compound  symmetry  case  theory  result
SrPbSe$_{2}$  C2/m, #12  in the SrSnSe$_{2}$ lattice  hybrid DFT (HSE06)  calculated smallest valence-to-conduction band gap at the same k-point 1.310 eV
Rb$_{2}$K$_{3}$LiO$_{2}$Te  Pmm2, #25  -  hybrid DFT (HSE06)  calculated smallest valence-to-conduction band gap at the same k-point 2.087 eV
Hf$_{2}$ZrTi$_{3}$N$_{6}$  C2/m, #12  under uniaxial strain of +1.6% in the [100] direction, other dimensions fixed  HSE03+SOC  electronic DOS in a window of about ±0.4 eV centered on the Fermi energy 0.338 states/eV per atom; strain energy per atom 4.009 meV/atom; uniaxial stress (tension positive) 7.405 GPa
Mg2Cd4TeSSe4  #12  -2.25% biaxial strain in (001), no Poisson relaxation  hybrid DFT (HSE06)  calculated E$_{g}$ 0.36 eV
SnHg$_{6}$S$_{3}$Te$_{4}$  Cm, #8  -  PET-MAD-S 1.6 (machine-learned potential)  ΔE$_{f}$ -0.15 eV per atom
Ca2BN2H  R-3m  -  M06-SX  calculated smallest valence-to-conduction band gap at the same k-point 4.537 eV
CsAuC$_{2}$  P4/mmm, #123  -  hybrid DFT (HSE06)  ΔE$_{f}$ 0.14 eV per atom
D0a TaNi$_{3}$  -  -  DFT (r2SCAN)  ΔE$_{f}$ -0.33 eV per atom